Computed values

tetragonal BeHg₂PbS₄ (space group P-42m)
functional: MACE-MPA-0 (machine-learned potential)
remark: doubtful: the cell and its end members may not have kept one structure
formation energy referenced to the P-43m phases of BeHg₃S₄ and BePb₃S₄: 29.00 meV/atom